Calculated properties

Compound & Case & Theory & Remark & c-axis lattice strain upon cell relaxation [%] & Lattice strain perpendicular to the c axis upon cell relaxation [%] & Lattice strain Δa/a$_{0}$ normalised by the number of dopant atoms per unit volume [Å³] & Computed shift in band-gap energy when only the dopants' lattice strain is included [eV] \\
\hline
Zn$_{2}$SnO$_{4}$ (P$_{4122}$) with 12.5% Ga substitution for Zn (3.1×10²¹ cm⁻³) & neutral periodic dopants (6 O neighbours), undoped r2SCAN lattice, 2 site symmetry & r2SCAN & not checked against measurements; another form is close in energy, and other methods may prefer it & 0.487 & 0.281 & 1.13 & -0.048 \\
rutile-phase GeO$_2$ (space group P42/mnm) with 4.17% of the Ge atoms replaced by Ce (1.5×10²¹ cm⁻³) & periodic array of neutral dopants, at the undoped r2SCAN lattice, site symmetry mmm & r2SCAN & not checked against measurements; another form is close in energy, and other methods may prefer it & 1.091 & 0.849 & 6.23 & -0.394 \\
γ-InSe:Zn (R3m) with 2% of In replaced by Zn (3.4 × 10^20 cm^-3) & bulk layered crystal, periodic array of neutral dopants, site beside 3 Se and 1 In (in its layer's lower half, along z), at the undoped r2SCAN+rVV10 lattice, site symmetry 3m & r2SCAN+rVV10 & not checked against measurements; another form is close in energy, and other methods may prefer it & -0.822 & 0.061 & -6.86 & -0.054 \\